Simulation summary

crystal & system & method & remark & result \\
\hline
initially bare TiN(100), then modified (N replaced by 3 F: 5.6 per nm²) & recoil ejection of F from the surface, T = 0 K, cell area A = 0.71 nm², E$_{recoil}$ = 8.328 eV, outward and ⊥ surface, F bound to 1 surface Ti, height −0.02 Å relative to the topmost atom, single trajectory & r2SCAN molecular dynamics & the fragment may still share charge with the slab where its flight was stopped & net potential-energy increase ΔE$_{p}$ after 5.93 fs 0.60 eV; net potential-energy increase ΔE$_{p}$ after 12.25 fs 1.77 eV; net potential-energy increase ΔE$_{p}$ after 18 fs 2.71 eV; net potential-energy increase ΔE$_{p}$ after 25.59 fs 3.62 eV; net potential-energy increase ΔE$_{p}$ after 33.98 fs 4.27 eV; net potential-energy increase ΔE$_{p}$ after 44.7 fs 4.79 eV \\
free sheet of graphene & one impact of a neutral 35 eV Ar atom, normal impact, aim point at in-plane distances of 1.10 and 1.11 Å from two outermost-layer C atoms, sample at 0 K, depths referenced to the topmost host atom, negative outward & r2SCAN molecular dynamics & one trajectory, not a mean & net potential-energy increase ΔE$_{p}$ after 1 fs -0.02 eV; net potential-energy increase ΔE$_{p}$ after 6 fs 0.38 eV; net potential-energy increase ΔE$_{p}$ after 11.1 fs 3.39 eV; net potential-energy increase ΔE$_{p}$ after 16.7 fs 13.38 eV; net potential-energy increase ΔE$_{p}$ after 19.5 fs 17.83 eV; net potential-energy increase ΔE$_{p}$ after 27.1 fs 19.98 eV \\
clean (100) surface of tungsten & one impact of a neutral 25 eV He atom, normally incident, aimed 1.36 Å from a top-layer W atom and 1.23 Å from one 1.5 Å deep, substrate temperature 0 K, depths relative to the highest substrate atom, negative above it & r2SCAN molecular dynamics & one trajectory, not a mean & net potential-energy increase ΔE$_{p}$ after 67.2 fs 2.29 eV; net potential-energy increase ΔE$_{p}$ after 108.6 fs 1.21 eV \\
Cl-terminated Si(100)-(2×1) (one Cl per dimer atom) & one impact of a neutral 25 eV Ar atom, incident along the normal, aimed at a point 0.1 Å from the highest Si atom, on a line that passes 0.75 Å from Cl 1.9 Å above the top and 0.10 Å from Si at the top, slab at 0 K, depths below the host's highest atom, negative above it & r2SCAN molecular dynamics & one trajectory, not a mean & net potential-energy increase ΔE$_{p}$ after 347.3 fs 11.64 eV; net potential-energy increase ΔE$_{p}$ after 431.3 fs 10.55 eV \\
clean (111) surface of platinum & one impact of a neutral 6.8 eV Xe atom, approach at 45° from perpendicular, extrapolated incoming path passing two first-layer Pt atoms at 1.34 and 1.03 Å, target temperature 0 K, depth increasing inward from the highest host atom & r2SCAN molecular dynamics & one trajectory, not a mean & net potential-energy increase ΔE$_{p}$ after 1.3 fs -0.06 eV; net potential-energy increase ΔE$_{p}$ after 24 fs -0.10 eV; net potential-energy increase ΔE$_{p}$ after 44.4 fs -0.13 eV; net potential-energy increase ΔE$_{p}$ after 64.8 fs -0.04 eV; net potential-energy increase ΔE$_{p}$ after 85.5 fs 0.40 eV; net potential-energy increase ΔE$_{p}$ after 107.4 fs 1.37 eV \\
pristine ($\bar{1}$11) facet of m-HfO$_{2}$ & recoil ejection of O from the surface, single trajectory, O bonded to 3 Hf atoms of the slab and 0.46 Å lower than the highest atom, given 10.77 eV of kinetic energy along the outward normal, 1.31 nm² supercell, T = 0 K & r2SCAN molecular dynamics & - & net potential-energy increase ΔE$_{p}$ after 56.74 fs 9.37 eV; net potential-energy increase ΔE$_{p}$ after 71.35 fs 9.51 eV \\
hydroxylated α-Al2O3(0001), with 15.3 bridging OH per nm² & recoil ejection of OH from the surface, one run with OH recoiling as a unit at an initial 8.56 eV along the outward normal, bound to the surface by 2 O–Al bonds, its O starting 0.86 Å below the uppermost atom, 1.37 nm² supercell at 0 K & r2SCAN molecular dynamics & the fragment may still share charge with the slab where its flight was stopped & net potential-energy increase ΔE$_{p}$ after 5.57 fs 0.99 eV; net potential-energy increase ΔE$_{p}$ after 11.6 fs 2.28 eV; net potential-energy increase ΔE$_{p}$ after 17.11 fs 3.08 eV; net potential-energy increase ΔE$_{p}$ after 24.38 fs 3.80 eV; net potential-energy increase ΔE$_{p}$ after 32.21 fs 4.34 eV; net potential-energy increase ΔE$_{p}$ after 39.7 fs 4.77 eV \\
β-phase Si$_{3}$N$_{4}$(10$\bar{1}$0) functionalized with 4.5 NH$_{2}$ nm⁻² and 4.5 NH nm⁻² & recoil ejection of H from the surface, single trajectory, topmost H bonded to 1 surface N atom and given 5.526 eV of kinetic energy along the outward normal, 1.32 nm² supercell, T = 0 K & r2SCAN molecular dynamics & - & net potential-energy increase ΔE$_{p}$ after 1.73 fs 1.51 eV; net potential-energy increase ΔE$_{p}$ after 4 fs 3.60 eV; net potential-energy increase ΔE$_{p}$ after 8.28 fs 4.67 eV; net potential-energy increase ΔE$_{p}$ after 15.24 fs 4.93 eV; net potential-energy increase ΔE$_{p}$ after 22.51 fs 4.92 eV; net potential-energy increase ΔE$_{p}$ after 29.81 fs 4.86 eV \\
MoS$_{2}$ monolayer & one impact of a neutral 75 eV Ar atom, launched straight down at a 0 K slab, toward a spot 0.1 Å from the middle of the widest space between top atoms, on a line 1.73 Å from one top S and 1.87 Å from a second, depths counted down from the highest host atom, negative values lying above it & r2SCAN molecular dynamics & one trajectory, not a mean & net potential-energy increase ΔE$_{p}$ after 354.3 fs 13.68 eV \\
amorphous SiO2 with 1.4 free OH per nm² & one impact of a neutral 25 eV Ar atom, incident along the normal, on a line that passes 1.52 Å from O 3.6 Å below the top and 1.12 Å from O 6.3 Å below the top, slab at 0 K, depths below the host's highest atom, negative above it & r2SCAN molecular dynamics & the total energy wasn't well conserved; one trajectory, not a mean; a learned potential made the glass & net potential-energy increase ΔE$_{p}$ after 517.5 fs 2.63 eV; net potential-energy increase ΔE$_{p}$ after 558 fs 2.27 eV \\
Si0.5Ge0.5(100)-(2×1), with one H on each dimer atom, then modified (H replaced by Cl: 6.5 per nm²) & recoil ejection of Cl from the surface, single trajectory, topmost Cl bonded to 1 surface Ge atom and given 4.014 eV of kinetic energy along the outward normal, 1.22 nm² supercell, T = 0 K & r2SCAN molecular dynamics & - & net potential-energy increase ΔE$_{p}$ after 13.19 fs 0.99 eV; net potential-energy increase ΔE$_{p}$ after 25.17 fs 1.86 eV; net potential-energy increase ΔE$_{p}$ after 43.24 fs 2.66 eV; net potential-energy increase ΔE$_{p}$ after 66.26 fs 3.14 eV; net potential-energy increase ΔE$_{p}$ after 94.08 fs 3.39 eV \\
bare Al(111) & recoil ejection of Al from the surface, kick 50° from the outward normal at a random open azimuth to the Al atom, which has 9 Al-Al bonds to the surface and is outermost, 0.83 nm² cell at 0 K, one trajectory after a recoil of 6.658 eV & r2SCAN molecular dynamics & - & net potential-energy increase ΔE$_{p}$ after 12.02 fs 1.01 eV; net potential-energy increase ΔE$_{p}$ after 24.18 fs 1.80 eV; net potential-energy increase ΔE$_{p}$ after 34.03 fs 1.74 eV; net potential-energy increase ΔE$_{p}$ after 44.16 fs 2.40 eV; net potential-energy increase ΔE$_{p}$ after 54.9 fs 2.97 eV; net potential-energy increase ΔE$_{p}$ after 68.57 fs 3.47 eV \\
clean Ru(0001) surface after addition of 5.3 Cl/nm² & recoil ejection of Cl from the surface, outermost Cl atom with 3 Cl-Ru bonds to the surface, 4.096 eV recoil along the outward surface normal, 0.76 nm² cell, 0 K, single trajectory & r2SCAN molecular dynamics & - & net potential-energy increase ΔE$_{p}$ after 12.92 fs 0.77 eV; net potential-energy increase ΔE$_{p}$ after 24.19 fs 1.63 eV; net potential-energy increase ΔE$_{p}$ after 40.5 fs 2.47 eV; net potential-energy increase ΔE$_{p}$ after 57.36 fs 2.97 eV; net potential-energy increase ΔE$_{p}$ after 82.33 fs 3.32 eV \\
bare Cu(111) & one impact of a neutral 25 eV Ar atom, incident along the normal, on a line that passes 1.39 Å from Cu at the top and 1.43 Å from Cu at the top, slab at 0 K, depths below the host's highest atom, negative above it & r2SCAN molecular dynamics & one trajectory, not a mean & net potential-energy increase ΔE$_{p}$ after 235.1 fs 10.28 eV \\
WSe$_{2}$ monolayer & recoil ejection of Se from the surface, kick 25° from the outward normal at a random open azimuth to the Se atom, which has 3 Se-W bonds to the surface and is outermost, 1.51 nm² cell at 0 K, one trajectory after a recoil of 6.472 eV & r2SCAN molecular dynamics & - & net potential-energy increase ΔE$_{p}$ after 14.73 fs 1.39 eV; net potential-energy increase ΔE$_{p}$ after 34.99 fs 3.63 eV; net potential-energy increase ΔE$_{p}$ after 59.7 fs 5.06 eV; net potential-energy increase ΔE$_{p}$ after 100.56 fs 5.52 eV; net potential-energy increase ΔE$_{p}$ after 142.56 fs 5.68 eV; net potential-energy increase ΔE$_{p}$ after 190.56 fs 5.63 eV \\